Simulation summary

Q: What does HSE06 ΔSCF on r2SCAN geometries give for an O atom (neighbours Zn at 1.91 Å (which has 5 O), Zn at 2.03 Å (3 O), In at 2.09 Å (5 O), Zn at 2.36 Å (5 O); 2.6 Å from the defect) at interstitial H (charge -1; as H on metal; nearest metals Zn at 1.6 Å, In at 1.8 Å, Zn at 3.0 Å, Ga at 3.2 Å and In at 3.3 Å) in melt-quenched amorphous InGaZnO₄ (quench rate 270 K/ps) (remark: not checked against measurements; a learned potential made the glass; usually not the lowest form at this charge; includes a lasting rearrangement of the glass; without the cell's charged background, about 0.2 eV higher per unit of positive charge)?
A: The core-level O 1s binding-energy shift (relative to its element's mean in the defect-free film) is -1.23 eV.